Sulfur-site bromine (Br$_{\mathrm{S}}$) in Pd$_{2}$BaS$_{4}$ in P2$_{1}$/m (Wyckoff 2e, x = 0.8, y = 0.25, z = 0.51) was studied in r²SCAN with HSE06 band edges, where its number of singly occupied orbitals in the +1 charge state equals 0.00, its number of singly occupied orbitals in the 0 charge state equals 1 and its number of singly occupied orbitals in the -1 charge state equals 0.00.